First-principles data

When Hg on the Al site ($\mathrm{Hg_{Al}}$) in ZnGa$_{8}$Al$_{2}$ (Cmmm) (1 in 6) is calculated with r2SCAN, the substitutional energy is 0.33 eV. We ran r2SCAN on Cd substituting for Fe (next to 8 Fe) in Fe11Si5 (Pm-3m) (1 in 22) and found that its substitutional energy is 2.79 eV.